First-principles data

| Formula | Case | Theory | Remark | Result |
|---|---|---|---|---|
| otherwise H-covered Si(001)-2×1 | reaction GeH3Cl(g) → GeH3* + Cl* (dissociative adsorption) at the two atoms of one dimer (bare Si and bare Si), 2.36 nm² cell | r2SCAN+rVV10 | so low a frequency is only rough | lower bound on the magnitude of the unstable-mode frequency at the transition state 152 cm⁻¹ |
| (101)-oriented α-cristobalite SiO₂ with 4.9 single surface silanol groups per square nanometer | etch step (*CH2)SiF2(CH3) + HF(g) + NH3(g) → *CH3 + NH3(g) + SiF3(CH3)(g) (HF breaking the last Si-C back bond, with NH3 as the proton's relay), in-plane cell area of 1.63 nm² | r2SCAN+rVV10 | the saddle covers only a later part of the step | lower bound on the wavenumber of the unstable (imaginary) mode at the TS 894 cm⁻¹ |